First-principles data

Compound, Symmetry, Theory, Energy of formation [eV per atom]
TiFe2MnCo2O8, "C2/m, No. 12", r2SCAN+U, -2.0